When LiCs$_2$SbBr$_6$ (space group Fm$\bar{3}$m) is calculated with HSE06, the calculated minimum vertical gap between the valence and conduction bands is 3.46 eV and the calculated E$_g$^SOC is 2.91 eV.
When the (010) facet of Sn$_2$Ga$_2$S$_5$ (space group Pna2$_1$) is calculated with r2SCAN, the E$_{surf}$ is 0.35 J m⁻².
When Zr$_2$MgO$_5$ (space group Cmcm) is calculated with HSE06, the calculated band gap E$_g$ is 6.04 eV.
We ran r2SCAN on the (100) facet of B1 aluminum nitride and found that its E$_{surf}$ is 1.54 J m⁻².